Simulation summary

monoclinic CaYbH4 (space group P21/m); r²SCAN; net spin moment: 0.00 μB/atom
tetragonal ZrTi2Sn (space group P42/mmc); r²SCAN; net spin moment: 0.00 μB/atom
rhombohedral MgTi10H8 (space group R-3m); GGA-PBE; net spin moment: 0.00 μB/atom
monoclinic BaSiB2O6 (space group P21/c); r²SCAN; net spin moment: 0.00 μB/atom
trigonal LiSn2Te3 (space group P-3m1); r²SCAN; net spin moment: 0.00 μB/atom
cubic BaMg15Se16 (space group I-43m); r²SCAN; net spin moment: 0.00 μB/atom
orthorhombic TmCoNi3B4 (space group Pmn21); GGA-PBE (remark: 4f moments left out); net spin moment: 0.00 μB/atom
monoclinic copper titanate (space group Cc); r²SCANh; net spin moment: 0.00 μB/atom